Computed values

Within DFT-HSE06, the (100) face of Cs₃CoCl₅ [I4/mcm] (top layer Cs, then 2 Cl, from the bulk band edges) is found to have a conduction band minimum below the vacuum level of 1.97 eV.

The (01-12) surface of NaSr3NbO6 [R-3c] (ending in half a plane of NaSr over O, from the bulk band edges) was studied in DFT-r2SCAN, where its conduction band minimum below the vacuum level equals -0.68 eV.

The (100) face of half-Heusler ScPtSb (top layer half a plane of Pt, then ScSb, from the bulk band edges) was studied in DFT-HSE06, where its conduction band minimum below the vacuum level equals 3.13 eV.

Within r2SCAN+rVV10, the (145̄0) face of Bi₃ScS₆ [R3̄] (top layer 3 S, then Bi₂S, from the bulk band edges) is found to have a conduction band minimum below the vacuum level of 3.78 eV.

Within DFT-r2SCAN, the (112) surface of tetragonal SiS2 [I-42d] (ending in half a plane of S over S and Si, from the bulk band edges) is found to have a conduction band minimum below the vacuum level of 3.52 eV.

Within DFT-HSE06, the (20-1) surface of CsCu2Sc3Te6 [C2/m] (ending in half a plane of Cs over Te, from the bulk band edges) is found to have a conduction band minimum below the vacuum level of 2.93 eV.

The (110) face of NaCl-type BaSe (top layer BaSe, then BaSe, from the bulk band edges) was studied in DFT-HSE06, where its conduction band minimum below the vacuum level equals 2.07 eV. Measurements on BaSe (cubic, Fm-3m) find an electron affinity of 0.95 eV (298 K).

Within DFT-r2SCAN, the (101) face of Ba₂AgTeO₆ [I4/m] (top layer Ag, then O, from the bulk band edges) is found to have a conduction band minimum below the vacuum level of 3.75 eV.

Within DFT-HSE06, the (001) face of Bi₂In₄S₉ [P2₁/m] (top layer Bi, then S (out of InS₂), S, InS (out of InS₂) and In, from the bulk band edges) is found to have a conduction band minimum below the vacuum level of 2.20 eV.

The (100) surface of K2Sn2O3 [I213] (ending in O over Sn4O2, from the bulk band edges) was studied in DFT-r2SCAN (remark: The ionisation energy lies outside the usual range, so it may be wrong), where its conduction band minimum below the vacuum level equals 1.88 eV.

The (0001) face of Ca₅Nb₄O₁₅ [P3̄m1] (top layer Ca, then 3 O, from the bulk band edges) was studied in DFT-r2SCAN, where its conduction band minimum below the vacuum level equals 3.17 eV.

Within DFT-HSE06, the (110) face of Sr₃GeO [Pnma] (top layer half a plane of Sr₄Ge₂, then Sr, from the bulk band edges) is found to have a conduction band minimum below the vacuum level of 1.62 eV.

The (110) face of V₄Co₅Sb₅ [I4̄] (top layer half a plane of Sb, then Co, from the bulk band edges) was studied in DFT-r2SCAN, where its conduction band minimum below the vacuum level equals 3.89 eV.

Within r2SCAN+U, the (102̄) face of Na₄Fe₂O₅ [P2₁/c] (top layer O, then Na, from the bulk band edges) is found to have a conduction band minimum below the vacuum level of 2.17 eV.

The (101) face of Zr₂Ni₂InSb [I4̄2d] (top layer ZrSb, then Ni, from the bulk band edges) was studied in DFT-HSE06, where its conduction band minimum below the vacuum level equals 3.75 eV.

The (401̄) face of Bi₂OS₂ [C2/m] (top layer half a plane of Bi, then S (out of OS), O (out of OS), half a plane of Bi and S, from the bulk band edges) was studied in DFT-HSE06, where its conduction band minimum below the vacuum level equals 3.18 eV.